Computed values

ILaO4Sb2 (P4/mmm) / SevenNet-0 (machine-learned potential) / incompressibility: 51 GPa
ordered Mg0.6Zn0.4S0.4Se0.2Te0.4 (Cm) / PET-OMat-S (machine-learned potential) / incompressibility: 45 GPa
Al3AsP2 (P3m1) / DFT (PBEsol) / incompressibility: 82 GPa
ZrNi6Al intermetallic (P4/mmm) / MACE-MPA-0 (machine-learned potential) / incompressibility: 175 GPa
Mg2Pd3As (magnesium palladium arsenide) (R-3m) / SevenNet-0 (machine-learned potential) / incompressibility: 103 GPa
ScTiP2 (scandium titanium phosphide) (R-3m) / DFT (PBEsol) / incompressibility: 125 GPa
CdHg6Se5Te2 (R3m) / DFT (PBEsol) / incompressibility: 48 GPa
NbW3 intermetallic (P4/mmm) / DFT (PBEsol) / incompressibility: 287 GPa
Ti3Mg2 intermetallic (R-3m) / EAM (force field) / incompressibility: 108 GPa
NaScS2 (sodium scandium sulfide) (R3m) / DFT (PBEsol) / incompressibility: 55 GPa
BiGaIn2P2 (Cm) / DFT (PBEsol) / incompressibility: 56 GPa
MgCdHgS3 (magnesium cadmium mercury sulfide) (Imm2) / PET-MAD-S 1.6 (machine-learned potential) / incompressibility: 58 GPa
La2AgAl7 intermetallic (P4mm) / PET-OMAD-S (machine-learned potential) / incompressibility: 71 GPa
ordered Cd0.6Hg0.4Se0.4Te0.6 (R3m) / DFT (PBEsol) / incompressibility: 45 GPa
Ba3SSe2 (P-3m1) / DFT-LDA / incompressibility: 46 GPa
Ca3Hg2Ga intermetallic (P4/mmm) / MACE-MPA-0 (machine-learned potential) / incompressibility: 32 GPa
NbW6 (R-3m) / MACE-MPA-0 (machine-learned potential) / incompressibility: 352 GPa
Br4Rb2S (I4/mmm) / DFT-LDA / incompressibility: 15 GPa
CaAl2S4 (I422) / PET-OMAD-S (machine-learned potential) / incompressibility: 42 GPa
Rh2Ni4AlGe5 (rhodium nickel aluminum germanide) (I4/mmm) / DFT (PBEsol) / incompressibility: 174 GPa
Al4As4GaInP2 (Cm) / DFT (PBEsol) / incompressibility: 73 GPa
KAgH3 (potassium silver hydride) (I4/mmm) / DFT (PBEsol) / incompressibility: 19 GPa
Rb2LiAgThO4 (Cm) / HSE12 / incompressibility: 48 GPa
PtPdGe4 (platinum palladium germanide) (P4/mmm) / HSE06 hybrid DFT / incompressibility: 119 GPa
ordered Sr3Sn0.5Si0.5O (Fm-3m) / PBEsol+D3(BJ) / incompressibility: 57 GPa
MgLaAgSi2 (magnesium lanthanum silver silicide) (I-4m2) / DFT (PBEsol) / incompressibility: 85 GPa
TiCrRu2Ir4 intermetallic (P4/mmm) / PET-OMat-S (machine-learned potential) / incompressibility: 275 GPa
AsGaGeTe (P3m1) / rev-vdW-DF2 / incompressibility: 33 GPa
Cd5MgSe4Te2 (P31m) / PET-OMat-S+D3(BJ) (machine-learned potential) / incompressibility: 46 GPa
PdSi2 (I4/mcm) / HSEsol / incompressibility: 160 GPa
Cu2Ni4Sn3Sb3 (copper nickel tin antimonide) (R32) / DFT (PBEsol) / incompressibility: 118 GPa
BaCaRh2Ge2 (P4mm) / PET-OMat-S (machine-learned potential) / incompressibility: 44 GPa